DFT results

Within r²SCAN, Sr3GeO (Pnma) is found to have a longest Sr–X distance (X = first-shell neighbor) of 2.569 Å.
Within OFR2, Mn2CSb (#194) is found to have a formation energy of 0.04 eV atom⁻¹.
Within rev-vdW-DF2, BaIrSiO6 (#149) is found to have a density of states within about 0.2 eV of the Fermi energy of 0.649 states/eV per atom, a spin polarization around the Fermi energy of 27.47 % and a highest spin magnetic moment among all atomic sites of 0.796 Bohr magnetons.
Within PET-OMAD-S (machine-learned potential), Sr2PtAuAl12 intermetallic (#139) is found to have a VRH shear modulus G of 37.68 GPa, a Young's modulus E in the Hill approximation of 95.88 GPa, a c11 of 108.7 GPa, a c12 of 42.37 GPa, a c13 of 53.57 GPa and a c33 of 117.8 GPa.
Ga7PAs2Sb4 (R3m) was studied in r²SCAN, where its length of lattice vector a equals 4.184 Å, its lattice constant c equals 71.68 Å, its D_calc equals 5.298 g/cm³ and its average nearest-neighbor distance equals 2.513 Å.
Within SevenNet-0 (machine-learned potential), Rh3NiAl4 intermetallic (#123) is found to have a volume per atom of 13.2 A^3/atom.
Within LDA, Pt8Al intermetallic (#139) (-3% uniaxial strain along [001]) is found to have a density of states within about 0.2 eV of the Fermi energy of 0.886 states/eV per atom, a strain energy Es of 6.088 meV per atom and a stress along the uniaxial loading direction (positive for tension) of -4.250 GPa.
Experimentally, unstrained ZnSiP2 (I-42d) has a smallest direct gap of 2.96 eV (300 K, electroreflectance). Within r²SCAN, ZnSiP2 (Pna21) (+0.75% uniaxial strain along [100]) is found to have a theoretical lowest direct band-gap energy E_dir of 1.861 eV.
Within rMS-RPBEl, the europium copper silicide EuCu2Si2 (#139) (at 4 GPa) is found to have a theoretical band gap of 0.00 eV.
Within RS-DDH, the cesium zinc iodide Cs2ZnI4 (#11) is found to have a theoretical band gap of 5.16 eV.
Within rev-vdW-DF2, HgCN2 (P21/c) (-1% biaxial strain in the (001) plane) is found to have an onset energy of strong light absorption (abs. coeff. 10/μm) of 2.873 eV, a reflectance R at λ = 589 nm of 19.81 %, an index of refraction n for 589 nm light of 2.604, an extinction coefficient at 589 nm of 0.016, an index of refraction n for 193 nm light of 2.079 and an extinction coefficient at 193 nm of 1.265.
the lead bismuth tantalum oxide Pb2BiTaO6 (#123) (at 4 GPa) was studied in r²SCAN, where its density of states within about 0.2 eV of the Fermi energy equals 0.180 states/eV per atom.
Within PET-OMat-S (machine-learned potential), Cd6S2SeTe3 (#156) is found to have a VRH shear modulus G of 14.03 GPa, a Young's modulus E in the Hill approximation of 37.70 GPa, a c11 of 62.68 GPa, a c12 of 29.57 GPa, a c13 of 26.83 GPa and a c33 of 69.76 GPa.
HfPtCuIn intermetallic (#93) was studied in r²SCAN, where its volume per atom equals 17.5 A^3/atom.
Nb3Ru4Al (R-3m) was studied in PET-MAD-S 1.6 (machine-learned potential), where its c44 equals 77.27 GPa, its Poisson's ratio (Hill) equals 0.329, its longitudinal acoustic velocity (polycrystalline average) equals 5.525 km/s, its transverse wave speed cT in a polycrystalline solid equals 2.791 km/s and its Debye temperature ΘD from the average sound velocity equals 374.5 K.
the niobium tungsten zirconium sulfide NbWZr2S8 (#156) (at 0.5 GPa) was studied in r2SCAN+D3(BJ), where its density of states within about 0.4 eV of the Fermi energy equals 0.321 states/eV per atom.
Within SCAN, Mo2Co intermetallic (#140) is found to have a density of states within about 0.2 eV of the Fermi energy of 0.967 states/eV per atom.
Within r²SCAN, Ag5Au7Sb4O16 (#3) (remark: doubtful) is found to have a formation energy of -0.56 eV atom⁻¹.
Within r²SCAN, the indium gallium phosphide InGaP2 (#156) (-4.5% biaxial strain in the (0001) plane) is found to have a volume per atom of 21.4 A^3/atom.
Within B1WC, Ge2BiNbO6 (#146) is found to have a theoretical band gap of 2.74 eV.
Within TM, the cadmium gallium selenide CdGa4Se7 (#15) is found to have a theoretical band gap of 0.37 eV.
HfTa3Zr4 intermetallic (#65) was studied in LDA (remark: doubtful: it includes the strain energy of another functional's geometry), where its formation energy equals 0.18 eV atom⁻¹.
Ba4ZrTaRu2O12 (#166) (+1% biaxial strain in the (0001) plane) was studied in r2SCAN+D3(BJ), where its density of states within about 0.4 eV of the Fermi energy equals 0.223 states/eV per atom, its spin polarization around the Fermi energy equals -99.26 % and its highest spin magnetic moment among all atomic sites equals 0.954 Bohr magnetons.
the lanthanum silver selenide LaAg5Se4 (#12) was studied in HSE06 (remark: doubtful: it includes the strain energy of another functional's geometry), where its formation energy equals -0.69 eV atom⁻¹.